First-principles data

According to PBE0-D3(BJ), the gas-phase reaction HfCl3(acac) → HfCl2(acac) + Cl (acac: acetylacetonato) (remark: not checked against measurements) has a ΔH_diss(298 K) of the bond of 410.9 kJ/mol and a reaction entropy at a temperature of 298 K and a pressure of 1 bar of 122 J/(mol K).

At the PBE0-D3(BJ) level, the gas-phase reaction Hf(MeCp)(OtBu)3 → Hf(MeCp)(OtBu)2 + OtBu (remark: not checked against measurements) shows a ΔH_diss(298 K) of the bond of 459.5 kJ/mol and a reaction entropy at a temperature of 298 K and a pressure of 1 bar of 202 J/(mol K).